First-principles data

crystal	symmetry	case	method	remark	result
amorphous 3:2:1 indium-gallium-zinc oxide	-	O atom (bonded to 2 In and 1 Zn at 1.92 to 2.08 Å), sample 7, generated by quenching, no defect introduced	HSE06 on r2SCAN geometries	such values missed their lab check; a learned potential made the glass	nuclear quadrupole coupling constant C_Q of ¹⁷O 6.90 MHz
ALD surface step MoO₂Cl₂* + B* → MoO₂Cl* + BCl* on Mo(321) with 16.2 nm⁻² of preadsorbed B	-	slab area 1.11 × 10⁻¹⁴ cm² per cell	harmonic transition-state theory on r2SCAN+rVV10//rev-vdW-DF2	the same calculation in rev-vdW-DF2 missed its lab check on clean surfaces' barriers; it may split as it lands; the barrier may be far too high, as the path may not begin at the reactant's lowest pose; the surface itself rearranges; the layer rearranges into a higher form than its reference, and a lower one may exist; the search may have missed a lower arrangement of the layer; may be too fast, as any rise to the separated fragments isn't counted	base-10 logarithm of the per-site forward rate constant in s⁻¹ at 200 °C and unit coverages -2.5; base-10 logarithm of the per-site forward rate constant in s⁻¹ at 300 °C and unit coverages 0.2; base-10 logarithm of the per-site forward rate constant in s⁻¹ at 400 °C and unit coverages 2.1
glassy La₂O₃	-	reaction La-O + H2O → La-OH + H-O of one molecule with one La-O bond, one site picked for a low TS, d(La–O) = 2.45 Å, CN(attacked La) = 6 O, CN(leaving O) = 4 La, ∠La–O–La = 91°, 102°, 152° to the bond	r2SCAN+rVV10	this method missed its lab check on reaction energies; a learned potential made the glass; other bonds change too; the search is unsure in glasses with a metal; the attacked bond doesn't fully break	ΔG of reaction at 25 °C, 1 bar per gas -1.10 eV; ΔG of reaction at 400 °C, 1 bar per gas -0.48 eV; ΔG of reaction at 900 °C, 1 bar per gas 0.30 eV
a bilayer of HfSSe (S-Hf-Se from the bottom) on ZrS2 in AbC AcB stacking	-	sites lettered from the bottom, anions in capitals, strained to a common lattice	LDA	not checked against measurements	perpendicular distance between facing atomic planes of neighbouring layers 2.872 Å; dipole potential step (upper vacuum relative to lower vacuum) 46.3 mV; interlayer C-mode frequency (rigid-layer approximation) 14.3 cm-1; rigid-layer breathing mode frequency 36.0 cm-1
single Mo adatom at an A step (with a square microfacet) of fcc Co(111)	-	-	transition-state theory on r2SCAN+rVV10 with RPBE's prefactor	this method missed its lab check on barriers; the adatom is metastable, as it's lower once it enters or rearranges the surface; functionals disagree on its spin; the prefactor is assumed, and may be tenfold off	step-edge exchange rate per path for adatom descent at 25 °C 9e+08 s⁻¹; step-edge exchange rate per path for adatom descent at 100 °C 4.7e+09 s⁻¹; step-edge exchange rate per path for adatom descent at 250 °C 3.1e+10 s⁻¹; step-edge exchange rate per path for adatom descent at 400 °C 8.7e+10 s⁻¹
reaction Ru(EtCp)2* → Ru(cyclo[C(CH2CH2)CHCHCHCH])(EtCp)* + H* on Al/Ru-terminated RuAl(110)	-	-	harmonic transition-state theory on rev-vdW-DF2	this method missed its lab check on barriers	log10 of the forward rate coefficient in s⁻¹ at 200 °C 6.2; log10 of the forward rate coefficient in s⁻¹ at 300 °C 7.2; log10 of the forward rate coefficient in s⁻¹ at 400 °C 8.0; log10 of the reaction probability per incident gas molecule at 300 °C -0.1
isolated Fe adatom on Ta(110)	-	-	r2SCAN+rVV10	this method missed its lab check on barriers; functionals disagree on its spin	lowest hopping diffusion barrier 0.419 eV
4H-SiC	P63mc	vanadium (V, which isn't a vacancy) on Si's site next to interstitial C, 4H polytype, charge +2, spin 1/2, on the quasi-cubic site of Si, about Cs symmetry, nucleus: V with 5 C at 1.78 to 2.13 Å and 3 Si at 2.47 to 2.56 Å, part of the defect and with the most spin	HSE	-	site spin magnetisation (Voronoi-cell integration) 0.428 electrons; atomic s spin population ρ_s (PAW sphere) 0.001 electrons; atomic p spin population ρ_p (PAW sphere) 0.004 electrons; N_d↑ − N_d↓ in the atom's PAW sphere 0.432 electrons
N_O defect near the interface between amorphous Al₂O₃ and the amorphous InGaZnO₄ beneath it	-	6.5 Å deep in a-InGaZnO₄, measured from interface 1	HSE	one site in one model; shallow levels aren't counted; includes a wider rearrangement of the stack; a lower state of another sort isn't counted; its depth differs with its charge	stable charge state q at E_F = E_V (amorphous InGaZnO₄) 7 e
polar orthorhombic (Pca21) ZrO2 with La on 6.25% of the cation sites and compensating vacancies on 1.56% of the O sites	-	(111) film at 0% biaxial strain, one quasi-random Zr30La2O63 cell, uniform polarization reversal with oxygen crossing the cation planes, through Pbcm	GGA-PBEsol	not checked against measurements	ferroelectric switching energy barrier 126.8 meV per formula unit; energy of the polarization-reversed state with respect to the starting state, for a fixed dopant arrangement 4.6 meV per formula unit; P_s along c (ΔP/2) 65.7 μC/cm2
Si(111), with one OH on each top Si atom	-	ordered monolayer of the aminosilane C14H16F17NSi (O-H* + R-SiMe2(NMe2) → O-SiMe2R* + HNMe2, R = 1H,1H,2H,2H-perfluorodecyl), 3.13 molecules per nm², 2 per cell	rev-vdW-DF2	this kind of calculation missed its lab check; such tilts were far too large	average cant angle of the tails, measured from the surface normal 30.5 degrees
the first intermediate in the aqueous cleavage of the Si-O bond of SiF3-OSiH3 (a cluster model of SiO2) by acid hydrolysis with H3O⁺	-	1 further explicit water, etchant at 1 mol/L, associative path; at this point: adduct	B3LYP-D4/C-PCM	-	r(Si–O_leaving) 1.655 Å
gas-phase reaction W(CO)5(NH3) → W(CO)4(NH3) + CO	-	-	a collision-limit estimate on ωB97M-V//PBE0-D3(BJ)	not checked against measurements	upper limit of log10 k∞ (k∞ in s⁻¹) at 200 °C 0.2; upper limit of log10 k∞ (k∞ in s⁻¹) at 300 °C 3.3; upper limit of log10 k∞ (k∞ in s⁻¹) at 400 °C 5.6
the aqueous cleavage of the Si-N bond of Si(NH2)F2-NHSiH3 (a cluster model of silicon nitride) by HO2⁻ (keeping its O-O bond)	-	3 further explicit waters, etchant at 1 mol/L, an alternative to the lowest path found, associative path	ωB97M-V/SMD//B3LYP-D4	this method missed its lab check; ωB97M-V's Si-N barriers are far below those from measured etch rates	Gibbs energy of activation at 25 °C taken as the largest increase from the reactants or any preceding minimum 45.1 kJ/mol
amorphous InZnO_x (In/Zn = 1/3)	-	Zn atom (bonded to 3 O and 1 H; to 4 O without the defect; 1.90 Å from the defect) at an O vacancy holding one H (charge +1; as H on metal; the missing O was bonded to 4 Zn; nearest metals Zn at 1.9 Å, Zn at 2.0 Å, Zn at 2.0 Å, Zn at 3.0 Å and Zn at 3.5 Å)	r²SCAN	such values missed their lab check; a learned potential made the glass	⁶⁷Zn quadrupole coupling constant (C_Q) -17.2 MHz; asymmetry parameter η of the electric field gradient tensor 0.56
reaction Sc(Me-amd)3(g) + 1/3 Si3H8(g) → ScSi(s) + 3 C2H4(g) + 6 HCN(g) + 35/6 H2(g)	-	Me-amd: N,N'-dimethylacetamidinate	ωB97M(2) with measured sublimation enthalpies and rev-vdW-DF2's formation energy of the solid	the same calculation in ωB97M-V missed its lab check	heat of reaction at 298 K (ΔH) 11.77 eV
pre-reactive complex for gas-phase ligand exchange between TaH(CH₃)₃Cl and AlH₃ to form TaH₂(CH₃)₃ and AlH₂Cl	-	2S+1 = 1	ωB97X-D3(BJ)	-	d(Ta–Cl) for the bond broken by the reaction 2.31 Å; Ta-Cl Mayer bond order (bond broken by the reaction) 1.14; d(Al–H) for the bond broken by the reaction 1.70 Å; Al-H Mayer bond order (bond broken by the reaction) 0.43; d(Ta–H) for the bond formed by the reaction 1.92 Å; bond order (Mayer) of the Ta–H bond formed on going from reactants to products 0.48
AlN	-	B–Ge complex (BAl–GeAl), charge state -1, Cs symmetry	PBEsol at r2SCAN's lattice	-	shortest B–N bond length at the defect 1.394 Å
sublimation 1/2 In2(CH2SiMe3)4(dmae)2(s) → InC12H32NOSi2(g) (CH2SiMe3 has SMILES C[Si](C)(C)[CH2-])	-	molecular crystal, sp. gr. C2/c, Z(primitive) = 2	r2SCAN-D4//rev-vdW-DF2	the same calculation in rev-vdW-DF2 missed its lab check on differences between like compounds	E_sub (no ZPE or thermal corrections) 148.8 kJ/mol; heat of sublimation at 298 K (approximated as static energy − 2RT) 143.9 kJ/mol
amorphous Ga-Zn oxide (Ga:Zn = 2:1)	-	Ga atom (bonded to 4 O; 2.77 Å from the defect) at interstitial H (charge +1; as a hydroxyl; nearest metals Ga at 2.4 Å, Zn at 2.5 Å, Zn at 2.6 Å, Ga at 2.8 Å and Ga at 3.1 Å)	r²SCAN	not checked against measurements; a learned potential made the glass; without the cell's charged background, about 0.2 eV higher per unit of positive charge; with the core hole its sign may differ	initial-state Ga 1s core-level shift (CLS) from the mean Ga binding energy in the defect-free film 0.48 eV; defect-induced initial-state shift in the Ga 1s binding energy of the same atom 0.06 eV
Ge(100)-(2×1), with one H on each dimer atom	-	etch step (*Ge)2(*GeH)GeH + F2(g) → (*Ge)2(*GeH)GeF + HF(g) (F2 replacing H), 1.28 nm² cell	HSE06-D3(BJ)//r2SCAN+rVV10	its k-points omit Γ, so the gap may be too wide	theoretical thin-slab bandgap (before the etch step, surface states included) 1.74 eV; vacuum-referenced highest occupied eigenvalue of the slab prior to the step -5.11 eV; LUMO level of the slab before the etch step (E_vac = 0) -3.36 eV; theoretical E_g (thin slab with surface states, after the step, any gaseous product desorbed) 1.75 eV; highest occupied orbital energy ε_HOMO of the slab relative to E_vac (post-step, any volatile product removed) -5.42 eV; E_LUMO of the reacted slab (E_vac = 0, any gas product removed) -3.67 eV
corundum (Al₂O₃)	-	vanadium at the Al position, neutral defect with 2 unpaired electrons	GGA-PBEsol	sensitive to a small gap between the defect's levels	spring constant along the V–O axis for each of the 3 nearest O atoms 7.7 eV/Å²; bond-stretching force constant k between V and its 4th through 6th closest O atoms 5.6 eV/Å²
OH adsorbed on Ir(111) precovered with 2.5 Me-amd per nm²	-	1.61 nm² cell, Me-amd: N,N'-dimethylacetamidinate	rev-vdW-DF2	this method missed its lab check on clean surfaces; the clean surface's cell may differ in width	ΔΔE_ads vs. clean surface (positive = weaker binding) -0.03 eV
aqueous cleavage of the Si-H bond of Si(CH3)3-H (a cluster model of hydrogen-rich SiC or SiCO) by water	-	direct reaction in pure water with 3 more waters included explicitly, no intermediate adduct	DLPNO-CCSD(T)/CBS//B3LYP-D4 plus ωB97M-V/SMD solvation	this method missed its lab check	Gibbs energy of activation at 25 °C taken as the largest increase from the reactants or any preceding minimum 186.5 kJ/mol; log₁₀(k_TST/s⁻¹) per bond (pure H₂O, 25 °C) -19.9